LaScTiIr2 (space group I-4m2)
functional: r2SCAN
interband ε2 (3 eV): 18
interband ε2 (5 eV): 12

Ga1 Pt1 Sr1 (space group P63/mmc, no. 194)
functional: r2SCAN
interband ε2 (0.5 eV): 58
interband ε2 (0.75 eV): 17
interband ε2 (1 eV): 7.2
interband ε2 (1.25 eV): 4.6
interband ε2 (1.5 eV): 8.4
interband ε2 (2 eV): 11

Co2CrGa Heusler alloy
functional: r2SCAN
interband ε2 (0.5 eV): 75
interband ε2 (0.75 eV): 40
interband ε2 (1 eV): 23
interband ε2 (1.25 eV): 16
interband ε2 (1.5 eV): 18
interband ε2 (2 eV): 26

Mg1 O6 Pt2 Rh1 (space group Cmmm, no. 65)
functional: r2SCAN
interband ε2 (0.5 eV): 2.1
interband ε2 (0.75 eV): 1.7
interband ε2 (1 eV): 2.1
interband ε2 (1.25 eV): 2.0
interband ε2 (1.5 eV): 2.8
interband ε2 (2 eV): 4.6

NaTa3N5 (space group Cmcm)
functional: r2SCAN
interband ε2 (3 eV): 5.3
interband ε2 (5 eV): 9.2

Au8 Cu1 In2 (space group Immm, no. 71)
functional: r2SCAN
interband ε2 (3 eV): 6.9
interband ε2 (5 eV): 4.6

Mg2PtGe2 (space group C2/m)
functional: r2SCAN
interband ε2 (0.5 eV): 49
interband ε2 (0.75 eV): 26
interband ε2 (1 eV): 17
interband ε2 (1.25 eV): 18
interband ε2 (1.5 eV): 16
interband ε2 (2 eV): 18

Ga1 Sc2 Zr1 (space group P4/mmm, no. 123)
functional: r2SCAN
interband ε2 (0.5 eV): 29
interband ε2 (0.75 eV): 33
interband ε2 (1 eV): 37
interband ε2 (1.25 eV): 35
interband ε2 (1.5 eV): 30
interband ε2 (2 eV): 18

CaNi3Al2 (space group P6/mmm)
functional: r2SCAN
interband ε2 (0.5 eV): 68
interband ε2 (0.75 eV): 68
interband ε2 (1 eV): 42
interband ε2 (1.25 eV): 24
interband ε2 (1.5 eV): 17
interband ε2 (2 eV): 7.8

La6CBi2N (space group Fm-3m)
functional: r2SCAN+rVV10
interband ε2 (3 eV): 10
interband ε2 (5 eV): 9.5

Al2 Mg1 Pt1 (space group Cmcm, no. 63)
functional: r2SCAN
interband ε2 (3 eV): 13
interband ε2 (5 eV): 5.8

Ho3Ag4Sn4 (space group Immm)
functional: r2SCAN
interband ε2 (0.5 eV): 36
interband ε2 (0.75 eV): 21
interband ε2 (1 eV): 16
interband ε2 (1.25 eV): 16
interband ε2 (1.5 eV): 21
interband ε2 (2 eV): 19

Ce2 O6 Pa1 (space group Immm, no. 71)
functional: r2SCAN
interband ε2 (0.5 eV): 0.59
interband ε2 (0.75 eV): 1.4
interband ε2 (1 eV): 0.51
interband ε2 (1.25 eV): 0.46
interband ε2 (1.5 eV): 0.27
interband ε2 (2 eV): 0.10

MoFe4Pt (space group F-43m)
functional: r2SCAN
interband ε2 (3 eV): 23
interband ε2 (5 eV): 10

Au1 Li2 Sn2 (space group I41/amd, no. 141)
functional: r2SCAN
interband ε2 (3 eV): 16
interband ε2 (5 eV): 5.3

Ga1 Mn3 Pd4 (space group I4/mmm, no. 139)
functional: r2SCAN
interband ε2 (0.5 eV): 48
interband ε2 (0.75 eV): 41
interband ε2 (1 eV): 35
interband ε2 (1.25 eV): 31
interband ε2 (1.5 eV): 26
interband ε2 (2 eV): 23

TmMnGe (space group Pnma)
functional: r2SCAN
interband ε2 (3 eV): 12
interband ε2 (5 eV): 8.7

Rh2 Sb1 (space group Pnma, no. 62)
functional: r2SCAN
interband ε2 (3 eV): 13
interband ε2 (5 eV): 8.3

Mg8RuAu2 (space group Immm)
functional: r2SCAN
interband ε2 (3 eV): 11
interband ε2 (5 eV): 3.8

Au1 Ca1 Mg1 Zn1 (space group F-43m, no. 216)
functional: r2SCAN
interband ε2 (0.5 eV): 106
interband ε2 (0.75 eV): 63
interband ε2 (1 eV): 25
interband ε2 (1.25 eV): 12
interband ε2 (1.5 eV): 7.8
interband ε2 (2 eV): 4.2

Al3 Sc4 (space group P6/mmm, no. 191)
functional: r2SCAN
interband ε2 (3 eV): 6.6
interband ε2 (5 eV): 11

Ga3 Ni5 Si2 (space group Cmcm, no. 63)
functional: r2SCAN
interband ε2 (3 eV): 12
interband ε2 (5 eV): 13

Ba5In3Ga2Sn (space group P-6m2)
functional: r2SCAN
interband ε2 (0.5 eV): 22
interband ε2 (0.75 eV): 16
interband ε2 (1 eV): 27
interband ε2 (1.25 eV): 30
interband ε2 (1.5 eV): 21
interband ε2 (2 eV): 20

La2 Rh2 Y1 (space group P4/mbm, no. 127)
functional: r2SCAN
interband ε2 (0.5 eV): 37
interband ε2 (0.75 eV): 45
interband ε2 (1 eV): 47
interband ε2 (1.25 eV): 35
interband ε2 (1.5 eV): 27
interband ε2 (2 eV): 27